Computed values

NiRhCu2 (space group P4mm) by DFT-r2SCAN => electrons per atom (filled shells, Ni 3d) 8.8, band centre from the Fermi level (filled shells, Ni 3d) -2.06 eV, electrons per atom (filled shells, Rh 4d) 8.3, band centre from the Fermi level (filled shells, Rh 4d) -2.98 eV, electrons per atom (filled shells, Cu 3d) 9.8, band centre from the Fermi level (filled shells, Cu 3d) -2.85 eV
Ta2Ru5Si (space group Pbam) by DFT-r2SCAN => electrons per atom (filled shells, Ta 5d) 3.7, band centre from the Fermi level (filled shells, Ta 5d) -3.31 eV, electrons per atom (filled shells, Ru 4d) 7.3, band centre from the Fermi level (filled shells, Ru 4d) -2.79 eV, electrons per atom (filled shells, Si 3p) 2.8, band centre from the Fermi level (filled shells, Si 3p) -4.26 eV
NiCo16FeS16 (space group P4/mmm) by DFT-r2SCAN => electrons per atom (filled shells, S 3p) 4.4, band centre from the Fermi level (filled shells, S 3p) -5.61 eV
K2Te2 (space group P-62m) by r2SCAN+rVV10 => electrons per atom (filled shells, K 3p) 6.0, band centre from the valence band top (filled shells, K 3p) -13.96 eV, electrons per atom (filled shells, Te 5s) 1.8, band centre from the valence band top (filled shells, Te 5s) -10.28 eV, electrons per atom (filled shells, Te 5p) 4.8, band centre from the valence band top (filled shells, Te 5p) -1.65 eV
InAlVF6 (space group P312) by r2SCAN+U => electrons per atom (filled shells, In 5s) 1.9, band centre from the valence band top (filled shells, In 5s) -2.76 eV, electrons per atom (filled shells, In 5p) 0.3, band centre from the valence band top (filled shells, In 5p) -6.55 eV, electrons per atom (filled shells, Al 3p) 0.5, band centre from the valence band top (filled shells, Al 3p) -7.53 eV
Li3In(BO3)2 (space group P21/c) by DFT-r2SCAN => electrons per atom (filled shells, O 2p) 5.0, band centre from the valence band top (filled shells, O 2p) -2.51 eV
CsSnSbS3 (space group P2_1/m) by r2SCAN+rVV10 => electrons per atom (filled shells, Cs 5p) 6.0, band centre from the valence band top (filled shells, Cs 5p) -8.21 eV, electrons per atom (filled shells, Sn 5s) 1.8, band centre from the valence band top (filled shells, Sn 5s) -4.92 eV, electrons per atom (filled shells, Sn 5p) 1.7, electrons per atom (filled shells, Sb 5s) 1.8
ScGaSn2 (space group P4/mmm) by DFT-r2SCAN => electrons per atom (filled shells, Sc 3d) 1.9, band centre from the Fermi level (filled shells, Sc 3d) -2.17 eV, electrons per atom (filled shells, Ga 4s) 1.4, band centre from the Fermi level (filled shells, Ga 4s) -5.49 eV, electrons per atom (filled shells, Ga 4p) 2.0, band centre from the Fermi level (filled shells, Ga 4p) -3.74 eV
Be2Am2SiO7 (space group P-42_1m) by DFT-r2SCAN => electrons per atom (filled shells, Am 6d) 1.1, band centre from the valence band top (filled shells, Am 6d) -4.50 eV, electrons per atom (filled shells, Am 5f) 6.2, band centre from the valence band top (filled shells, Am 5f) -0.55 eV, electrons per atom (filled shells, Si 3p) 0.9, band centre from the valence band top (filled shells, Si 3p) -6.49 eV
Ti10Ga3As3 (space group P-62m) by DFT-r2SCAN => electrons per atom (filled shells, As 4s) 1.5, band centre from the Fermi level (filled shells, As 4s) -12.23 eV, electrons per atom (filled shells, As 4p) 3.8, band centre from the Fermi level (filled shells, As 4p) -4.29 eV
Y2Pt2Al (space group Immm) by DFT-r2SCAN => electrons per atom (filled shells, Y 4d) 2.0, band centre from the Fermi level (filled shells, Y 4d) -2.72 eV, electrons per atom (filled shells, Pt 5d) 9.0, band centre from the Fermi level (filled shells, Pt 5d) -3.93 eV, electrons per atom (filled shells, Al 3p) 2.4, band centre from the Fermi level (filled shells, Al 3p) -2.94 eV
Pd5Pt2In2 (space group C2/m) by DFT-r2SCAN => electrons per atom (filled shells, In 5p) 2.0, band centre from the Fermi level (filled shells, In 5p) -4.08 eV